Calculated properties

With DFT-HSE06, we obtain for a complex of a La-for-Zr substitution and a Hf-for-Zr substitution (La$_{\mathrm{Zr}}$–Hf$_{\mathrm{Zr}}$) in monoclinic zirconia [P2$_1$/c] (charge 0, spin 1/2, about C1 symmetry, nucleus: Zr with 7 O at 2.01 to 2.35 Å, 2.12 Å from the atom with the most spin) (remark: a lower, rearranged state exists; the isotropic part is numerically unsure by about 3 MHz; the isotropic part lacks core polarization) a smallest-magnitude principal value of the ⁹¹Zr hyperfine tensor of 13.6 MHz, an intermediate-magnitude principal value of the ⁹¹Zr hyperfine tensor of 15.7 MHz and a largest-magnitude principal value of the ⁹¹Zr hyperfine tensor of 17.3 MHz.
With DFT-HSE06, we obtain for a Ta-for-Hf substitution (Ta$_{\mathrm{Hf}}$) in ordered Hf$_{0.5}$Zr$_{0.5}$O$_2$ [Pc] (polar orthorhombic phase, Hf and Zr in alternate (001) planes, charge -2, spin 1/2, about C1 symmetry, nucleus: Zr with 7 O at 2.04 to 2.25 Å, 3.4 Å from the atom with the most spin) (remark: hardly checked against measurements for such a metal; this charge is never the stable one; the isotropic part is numerically unsure by about 3 MHz; the isotropic part lacks core polarization) a smallest-magnitude principal value of the ⁹¹Zr hyperfine tensor of -13.1 MHz, an intermediate-magnitude principal value of the ⁹¹Zr hyperfine tensor of -15.4 MHz and a largest-magnitude principal value of the ⁹¹Zr hyperfine tensor of -15.9 MHz.
With DFT-HSE06, we obtain for a complex of a Zr-for-Hf substitution and a W-for-Hf substitution (Zr$_{\mathrm{Hf}}$–W$_{\mathrm{Hf}}$) in monoclinic hafnium oxide (charge 0, spin 1, about C1 symmetry, nucleus: Zr with 7 O at 2.04 to 2.27 Å, part of the defect, 3.91 Å from the atom with the most spin) (remark: hardly checked against measurements for such a metal; the isotropic part is numerically unsure by about 3 MHz; the isotropic part lacks core polarization) a smallest-magnitude principal value of the ⁹¹Zr hyperfine tensor of 0.35 MHz, an intermediate-magnitude principal value of the ⁹¹Zr hyperfine tensor of 0.56 MHz and a largest-magnitude principal value of the ⁹¹Zr hyperfine tensor of 1.34 MHz.
Calculations on F on O's site next to La on Zr's site in ZrSiO4 [I41/amd] (charge -1, spin 1/2, about Cs symmetry, nucleus: Zr with 7 O at 2.14 to 2.35 Å and 1 F at 2.38 Å, with the most spin) with DFT-HSE06 (remark: hardly checked against measurements for such a metal; this charge is never the stable one; much of the isotropic part may be the PAW potential's error; the isotropic part is numerically unsure by about 3 MHz; the orbital term is left out, and may be large; the isotropic part lacks core polarization) yield a smallest-magnitude principal value of the ⁹¹Zr hyperfine tensor of 146 MHz, an intermediate-magnitude principal value of the ⁹¹Zr hyperfine tensor of 147 MHz and a largest-magnitude principal value of the ⁹¹Zr hyperfine tensor of 229 MHz.